First-principles data

DFT (r2SCAN) gives orthorhombic Pd$_2$Ba$_6$P in Pnnm, #58 an average Bader charge of Ba of 0.90 e, an average Bader charge of Pd of -1.73 e and an average Bader charge of P of -1.93 e.
DFT (r2SCAN) gives monoclinic Pt$_4$ZrHf$_3$ in Pm, #6 an average Bader charge of Hf of 1.84 e, an average Bader charge of Zr of 1.79 e and an average Bader charge of Pt of -1.83 e.
DFT (r2SCAN) predicts that orthorhombic Ga$_5$Cu$_7$Zr in Imm2, #44 has an average Bader charge of Zr of 1.56 e, an average Bader charge of Cu of -0.23 e and an average Bader charge of Ga of 0.01 e.
r²SCAN+rVV10 predicts that monoclinic ThCs$_2$Se$_3$ in C2/m, #12 has an average Bader charge of Cs of 0.77 e, an average Bader charge of Th of 2.25 e and an average Bader charge of Se of -1.27 e.
DFT (r2SCAN) predicts that hexagonal Ni$_6$MgSi$_6$ in P6/mmm, #191 has an average Bader charge of Mg of 1.67 e, an average Bader charge of Ni of -0.42 e and an average Bader charge of Si of 0.14 e.
DFT (r2SCAN) gives La9Al3N2 in P-3m1 an average Bader charge of La of 1.00 e, an average Bader charge of Al of -1.76 e and an average Bader charge of N of -1.81 e.
DFT (r2SCAN) predicts that La3Rh2 in P-3m1 has an average Bader charge of La of 1.10 e and an average Bader charge of Rh of -1.65 e.
DFT (r2SCAN) gives FeRhPd2Pt2 in Pmc21 an average Bader charge of Fe of 0.95 e, an average Bader charge of Rh of -0.06 e, an average Bader charge of Pd of -0.04 e and an average Bader charge of Pt of -0.40 e.
r²SCAN+U+rVV10 gives monoclinic MoTl$_3$Br$_7$ in Cm, #8 an average Bader charge of Tl of 0.76 e, an average Bader charge of Mo of 1.55 e and an average Bader charge of Br of -0.55 e.
r²SCAN+rVV10 predicts that hexagonal YbNaSe$_2$ in P6$_3$/mmc, #194 has an average Bader charge of Na of 0.86 e, an average Bader charge of Yb of 1.76 e and an average Bader charge of Se of -1.31 e.
DFT (r2SCAN) gives Cr2GeS4 in Fd-3m an average Bader charge of Cr of 1.37 e, an average Bader charge of Ge of 0.95 e and an average Bader charge of S of -0.92 e.
r²SCAN+U gives triclinic FeNaP$_2$O$_8$ in P$\bar{1}$, #2 an average Bader charge of Na of 0.91 e, an average Bader charge of Fe of 2.09 e, an average Bader charge of P of 3.86 e and an average Bader charge of O of -1.34 e.